Computed values

HISS run on hexagonal La2O3 (space group P-3m1), substitutional C on the La site, total spin moment of 1 μB in the -4 charge state and 0 μB in the -5 charge state (remark: the same atoms are lower as another defect; an unsure charge correction; this method missed its lab check) finished: (-4/-5) thermodynamic transition level above the valence band edge = 5.06 eV, (-4/-5) thermodynamic transition level below the conduction band edge = 0.83 eV
HSE06 hybrid DFT run on m-ZrO2, substitutional Ti on the Zr site, total spin moment of 1 μB in the +1 charge state and 0 μB in the 0 charge state (remark: the same atoms are lower as another defect; the host itself traps this carrier about as well) finished: (+1/0) thermodynamic transition level above the valence band edge = 0.43 eV, (+1/0) thermodynamic transition level below the conduction band edge = 4.86 eV
G₀W₀@r2SCAN + r2SCAN relaxation energies run on YAl3N4 (space group Cm), substitutional Be on the Y site, alloy with an ordered atomic arrangement (remark: a charge may not be stable; the host's gap may be too narrow; not converged with the cell's size; not checked against measurements) finished: (+1/0) thermodynamic transition level above the valence band edge = 1.69 eV, (0/-1) thermodynamic transition level above the valence band edge = 1.48 eV
HSE06 hybrid DFT run on AlSb, Ag in an interstitial position (remark: a lower state may be missing; spin-orbit coupling matters here, and is left out; less sure for a partly filled d or f shell; a charge may not be stable; this method missed its lab check) finished: (+1/0) thermodynamic transition level above the valence band edge = 1.36 eV, (+1/0) thermodynamic transition level below the conduction band edge = 0.39 eV